When KRuBr₅ (P1̄, no. 2) is calculated with r2SCAN+rVV10, the density of states effective mass for electrons is 13 m0, the conduction-band effective DOS at 300 K is 1.2e+21 cm^-3, the spacing of the two lowest conduction bands in the spin channel of the CBM is 0.06 eV, the mh* is 16 m0, the valence-band density-of-states effective mass is 8.4 m0 and the effective density of states for holes at T = 300 K is 6.1e+20 cm^-3.
When Ra₂BiF₈ (Imm2, no. 44) is calculated with DFT-r2SCAN, the density of states effective mass for electrons is 11 m0, the conduction-band effective DOS at 300 K is 8.9e+20 cm^-3, the mh* is 16 m0, the valence-band density-of-states effective mass is 13 m0, the effective density of states for holes at T = 300 K is 1.1e+21 cm^-3 and the E(VB) − E(VB−1) in the spin channel of the valence-band maximum is 0.75 eV.
When PtAuSbO6 (C2/c) is calculated with DFT-r2SCAN, the density of states effective mass for electrons is 0.91 m0, the conduction-band effective DOS at 300 K is 2.2e+19 cm^-3, the CB1–CB2 separation is 0.91 eV, the mh* is 2.1 m0, the valence-band density-of-states effective mass is 3.3 m0 and the effective density of states for holes at T = 300 K is 1.5e+20 cm^-3.
We ran DFT-r2SCAN on SrYMnS₄ (P1̄, no. 2) and found that its density of states effective mass for electrons is 8.4 m0, its conduction-band effective DOS at 300 K is 6.1e+20 cm^-3, its spacing of the two lowest conduction bands in the spin channel of the CBM is 0.01 eV, its mh* is 3.1 m0, its valence-band density-of-states effective mass is 4.3 m0 and its effective density of states for holes at T = 300 K is 2.2e+20 cm^-3.
We ran DFT-r2SCAN on Ba₇Bi(BO₃)₆ (R3̄, no. 148) and found that its density of states effective mass for electrons is 7.6 m0, its conduction-band effective DOS at 300 K is 5.2e+20 cm^-3 and its effective density of states for holes at T = 300 K is 5.6e+20 cm^-3.
We ran r2SCAN+U+rVV10 on Fr₂CoCl₅ (I4mm, no. 107) and found that its density of states effective mass for electrons is 4.0 m0, its conduction-band effective DOS at 300 K is 2e+20 cm^-3, its spacing of the two lowest conduction bands in the spin channel of the CBM is 4.77 eV, its energy separation to the opposite-spin conduction band minimum is 1.86 eV, its mh* is 2.3 m0 and its valence-band density-of-states effective mass is 1.4 m0.
We ran r2SCAN+U on CoP₂O₇ (P2₁, no. 4) and found that its density of states effective mass for electrons is 15 m0, its conduction-band effective DOS at 300 K is 1.4e+21 cm^-3, its spacing of the two lowest conduction bands in the spin channel of the CBM is 0.00 eV, its mh* is 14 m0, its valence-band density-of-states effective mass is 12 m0 and its effective density of states for holes at T = 300 K is 1.1e+21 cm^-3.
When CsNaBiF₆ (P3̄1c, no. 163) is calculated with DFT-r2SCAN, the density of states effective mass for electrons is 9.6 m0, the conduction-band effective DOS at 300 K is 7.4e+20 cm^-3, the mh* is 24 m0, the valence-band density-of-states effective mass is 16 m0 and the effective density of states for holes at T = 300 K is 1.6e+21 cm^-3.
We ran r2SCAN+rVV10 on MnInSn2S5 (P21) and found that its density of states effective mass for electrons is 4.2 m0, its conduction-band effective DOS at 300 K is 2.1e+20 cm^-3, its spacing of the two lowest conduction bands in the spin channel of the CBM is 0.00 eV, its mh* is 0.70 m0, its valence-band density-of-states effective mass is 1.3 m0 and its effective density of states for holes at T = 300 K is 3.5e+19 cm^-3.
We ran DFT-r2SCAN on RhAs₂O₆ (C2/m, no. 12) and found that its density of states effective mass for electrons is 2.7 m0, its conduction-band effective DOS at 300 K is 1.1e+20 cm^-3, its spacing of the two lowest conduction bands in the spin channel of the CBM is 0.52 eV, its mh* is 4.2 m0, its valence-band density-of-states effective mass is 6.1 m0 and its effective density of states for holes at T = 300 K is 3.8e+20 cm^-3.
We ran r2SCAN+U on Ca₂CoRuO₆ (P1̄, no. 2) and found that its density of states effective mass for electrons is 3.4 m0, its conduction-band effective DOS at 300 K is 1.6e+20 cm^-3, its spacing of the two lowest conduction bands in the spin channel of the CBM is 0.04 eV, its mh* is 4.9 m0, its valence-band density-of-states effective mass is 6.9 m0 and its effective density of states for holes at T = 300 K is 4.5e+20 cm^-3.
When TlPdTc₂O₈ (P1̄, no. 2) is calculated with DFT-r2SCAN, the density of states effective mass for electrons is 4.7 m0, the conduction-band effective DOS at 300 K is 2.5e+20 cm^-3, the spacing of the two lowest conduction bands in the spin channel of the CBM is 0.22 eV, the mh* is 5.2 m0, the valence-band density-of-states effective mass is 8.5 m0 and the effective density of states for holes at T = 300 K is 6.2e+20 cm^-3.
We ran DFT-r2SCAN on Mg₂MnTcN₄ (P2, no. 3) and found that its density of states effective mass for electrons is 2.8 m0, its conduction-band effective DOS at 300 K is 1.2e+20 cm^-3, its spacing of the two lowest conduction bands in the spin channel of the CBM is 0.16 eV, its energy separation to the opposite-spin conduction band minimum is 0.00 eV, its mh* is 0.80 m0 and its valence-band density-of-states effective mass is 0.94 m0.
When Cs₅N₂I₄ (P2/m, no. 10) is calculated with r2SCAN+rVV10, the density of states effective mass for electrons is 3.2 m0, the conduction-band effective DOS at 300 K is 1.4e+20 cm^-3, the spacing of the two lowest conduction bands in the spin channel of the CBM is 0.23 eV, the mh* is 29 m0, the valence-band density-of-states effective mass is 12 m0 and the effective density of states for holes at T = 300 K is 1e+21 cm^-3.
When CaVO₃ (C2/c, no. 15) is calculated with r2SCAN+U, the density of states effective mass for electrons is 1.1 m0, the conduction-band effective DOS at 300 K is 3e+19 cm^-3, the mh* is 4.4 m0, the valence-band density-of-states effective mass is 17 m0 and the effective density of states for holes at T = 300 K is 1.8e+21 cm^-3.
When nickel thiogallate (C2, no. 5) is calculated with DFT-r2SCAN, the density of states effective mass for electrons is 3.2 m0, the conduction-band effective DOS at 300 K is 1.5e+20 cm^-3, the spacing of the two lowest conduction bands in the spin channel of the CBM is 0.11 eV, the mh* is 0.73 m0, the valence-band density-of-states effective mass is 1.1 m0 and the effective density of states for holes at T = 300 K is 2.7e+19 cm^-3.
When RbMnH₂Cl₈ (P1̄, no. 2) is calculated with r2SCAN+U+rVV10, the density of states effective mass for electrons is 4.7 m0, the conduction-band effective DOS at 300 K is 2.5e+20 cm^-3, the spacing of the two lowest conduction bands in the spin channel of the CBM is 0.62 eV, the mh* is 1.3 m0, the valence-band density-of-states effective mass is 3.1 m0 and the effective density of states for holes at T = 300 K is 1.4e+20 cm^-3.
We ran DFT-r2SCAN on Rb₂BiF₆ (P2₁/c, no. 14) and found that its density of states effective mass for electrons is 7.5 m0, its conduction-band effective DOS at 300 K is 5.1e+20 cm^-3, its spacing of the two lowest conduction bands in the spin channel of the CBM is 0.00 eV and its effective density of states for holes at T = 300 K is 1.3e+21 cm^-3.
We ran DFT-r2SCAN on Cs₂KRhOF₅ (I4mm, no. 107) and found that its density of states effective mass for electrons is 7.6 m0, its conduction-band effective DOS at 300 K is 5.2e+20 cm^-3, its spacing of the two lowest conduction bands in the spin channel of the CBM is 0.00 eV, its energy separation to the opposite-spin conduction band minimum is 1.07 eV, its mh* is 10 m0 and its valence-band density-of-states effective mass is 6.2 m0.
When RbOsV₂O₈ (P1̄, no. 2) is calculated with DFT-r2SCAN, the density of states effective mass for electrons is 3.8 m0, the conduction-band effective DOS at 300 K is 1.8e+20 cm^-3, the spacing of the two lowest conduction bands in the spin channel of the CBM is 0.27 eV, the mh* is 4.6 m0, the valence-band density-of-states effective mass is 6.4 m0 and the effective density of states for holes at T = 300 K is 4e+20 cm^-3.